Computed values

When Ca_Al in alpha-aluminium oxide (charge +2, spin 3/2, about C3 symmetry, nucleus: Al with 6 O at 1.85 to 1.97 Å, 1.88 Å from the atom with the most spin, mean of 3 alike) is calculated with r2SCAN on HSE06 geometries (remark: the ground state is unsure; the isotropic part lacks core polarization), the ²⁷Al Fermi contact coupling A_iso is -3.69 MHz and the ²⁷Al anisotropic hyperfine constant b (A∥ = a + 2b) is 0.23 MHz.

When the Ti_Al–Zr_Al center in wurtzite aluminium nitride (charge 0, spin 1, about Cs symmetry, nucleus: Al with 4 N at 1.88 to 1.92 Å, 3.0 Å from the atom with the most spin) is calculated with DD-PBE0 on HSE06 geometries (remark: the ground state is unsure; the isotropic part lacks core polarization), the ²⁷Al Fermi contact coupling A_iso is 9.04 MHz and the ²⁷Al anisotropic hyperfine constant b (A∥ = a + 2b) is 0.51 MHz.